DFT results

formula, case, method, remark, result
"calcium-doped HfO2, monoclinic P21/c polymorph, 3.12% cation-site substitution, 1.56% of O sites vacant as compensation", "clamped to the polar phase's (001) plane at 0% biaxial strain, in its own lowest orientation, one quasi-random Hf31CaO63 cell", r2SCAN+rVV10, -, mean Born effective charge of Ca 2.55 e; mean Born effective charge of Hf 5.10 e; mean Born effective charge of O -2.55 e
Ca-doped tetragonal (P42/nmc) Hf0.5Zr0.5O2 with Ca on 6.25% of cation sites and compensating vacancies on 3.12% of O sites, "clamped to the polar phase's (001) plane at 0% biaxial strain, in its own lowest orientation, one quasi-random Hf15Zr15Ca2O62 cell", r2SCAN+rVV10, "the tetragonal cell is distorted, and is tetragonal only on average", mean Born effective charge of Ca 2.53 e; mean Born effective charge of Hf 5.20 e; mean Born effective charge of Zr 5.32 e; mean Born effective charge of O -2.63 e